Computed values

Formula & Space group & Case & Functional & Remark & Volume [Å³ per atom] \\
\hline
Ge$_2$TiZr & #38 & +1.5% strain applied along the [100] axis & PET-OMat-S (machine-learned potential) & - & 17.8 \\
LaHfNO2 & Pmma & - & GGA-PBEsol & - & 13.9 \\
NTaZr & #129 & - & GGA-PBE & - & 14.9 \\
NiFeCr4S8 & F-43m & - & GGA-PBE & not the ground state; doubtful & 17.2 \\